WVS4 (Pmmn), free-standing 2D crystal, 2-layer slab
functional: PBE+SOC
work function: 5.88 eV

MnFe (110) surface (P4/mmm), 5.1 Å thick film
functional: GGA-PBE
remark: doubtful
work function: 4.81 eV